We ran GGA-PBEsol on a (001)-oriented surface of orthorhombic CuSbTe in Pnma (9.0 Å film) and found that its specific surface energy is 0.8 J/m2.